{"compound": "Co7Sn4", "space_group": "P-6m2", "method": "PET-OMat-S (machine-learned potential)", "formation energy [eV/atom]": 0.10}